Simulation summary

compound & symmetry & system & theory & remark & E$_{vac}$ − E$_{F}$ [eV] \\
\hline
delta-Al$_{3}$Ni$_{2}$ & - & (11$\bar{2}$0) surface plane, 6.0 Å thick & HSE06 & - & 4.70 \\
Ni$_{2}$InSn$_{2}$ & Pmmn & (100) surface plane, 8.8 Å thick & HSE06 & - & 4.43 \\
YNi2CuGa4 & R-3m & (11-20) surface, 6.1 Å film & HSEsol & - & 4.43 \\
Hf$_{2}$TiNbN$_{4}$ & I$\bar{4}$m2 & (100) surface plane, 8.8 Å thick & PBEsol & - & 2.59 \\
Zr$_{2}$TaMoC$_{4}$ & R3m & (11$\bar{2}$0) surface plane, 6.4 Å thick & r2SCAN & - & 3.54 \\
CaCuSn & P4/nmm & (100) surface plane, 8.9 Å thick & PBEsol & - & 3.73 \\
BaPdAg$_{2}$ & R$\bar{3}$m & (11$\bar{2}$0) surface plane, 9.3 Å thick & HSE06 & - & 3.25 \\
CoPtCu$_{2}$ & P4mm & (110) surface plane, 3.8 Å thick & r2SCAN & - & 5.00 \\
Zr$_{6}$C$_{3}$O$_{2}$ & C2/m & (110) surface plane, 9.4 Å thick & r2SCAN & - & 3.29 \\
VHfTaC$_{3}$ & I4mm & (100) surface plane, 9.4 Å thick & PBEsol & - & 3.93 \\
Ti$_{3}$W$_{4}$ & Fmm2 & (100) surface plane, 7.9 Å thick & r²SCAN+rVV10 & - & 3.90 \\
Ta2Si & I4/mcm & (100) surface, 9.2 Å film & HSE06 & - & 3.67 \\
PdNb$_{2}$Te$_{6}$ & C2/m & two-dimensional structure, number of layers: 2 & r²SCAN+D3(BJ)-ATM & - & 4.83 \\
TiBiSe2 & P-6m2 & (11-20) surface, 7.0 Å film & r2SCAN & - & 4.33 \\
Co$_{4}$CuSe$_{8}$ & F$\bar{4}$3m & (001) surface plane, 9.8 Å thick & vdW-DF3-opt2 & - & 5.50 \\
Rh$_{5}$Sn & Cmmm & (010) surface plane, 11.6 Å thick & r²SCAN+SOC & - & 4.87 \\
Zr2FeSi2 & C2/m & (010) surface, 3.9 Å film & SG4 & - & 4.12 \\
1T-HfTe$_{2}$ & P$\bar{3}$m1 & two-dimensional structure, number of layers: 2 & r2SCAN & - & 4.81 \\
RhPtPd$_{4}$ & C2/m & (001) surface plane, 12.6 Å thick & HSE12 & - & 4.84 \\
La2Cu3Ga6 & P-62m & (10-10) surface, 6.6 Å film & PBEsol & - & 3.35 \\
CuPtSb & F$\bar{4}$3m & (110) surface plane, 8.6 Å thick & HSEsol & - & 5.02 \\
Ta$_{2}$WTiC$_{4}$ & - & (100)-oriented slab, film thickness ~9 Å & PBEsol & - & 3.81 \\
Co$_{2}$PtTe$_{6}$ & P$\bar{3}$1m & (11$\bar{2}$0) surface plane, 10.0 Å thick & HSE06 & - & 5.15 \\
MoNi2 & I4/mmm & (001) surface, 10.7 Å film & r²SCAN+rVV10 & - & 4.26 \\
Ti$_{6}$CN$_{3}$ & P2$_{1}$/m & (100) surface plane, 8.0 Å thick & rVV10 & - & 3.56 \\
Ca$_{2}$Zn$_{3}$ & Immm & (100) surface plane, 4.4 Å thick & BLYP & - & 1.77 \\
CaIrP & - & (100) film, about 8 Å thick (on the ordered crystal's own axes), with La for the outermost Ca & HISS & - & 2.96 \\
CaNiSi$_{2}$ & - & (11$\bar{2}$0)-oriented slab, slab thickness of about 8 Å, surface indexed in the ordered cell & r2SCAN & - & 3.93 \\
Mn$_{2}$ZnC & R3m & (11$\bar{2}$0) surface plane, 7.0 Å thick & HSE06 & doubtful & 4.05 \\
Ti2NiAl3 & P63/mmc & (10-10) surface, 4.4 Å film & HSE06 & doubtful & 4.31 \\
Mg$_{5}$Cu & P$\bar{6}$2m & (10$\bar{1}$0) surface plane, 9.2 Å thick & TM & - & 3.53 \\
LiYbPb & - & (11$\bar{2}$0)-oriented slab, film thickness ~10 Å & HSE06 & doubtful: this k-mesh is coarse for a metal & 3.55 \\